Computed values

According to HSE, Ta2Pt2In (I4/mmm, no. 139) has a volume of 17.8 Å³/atom.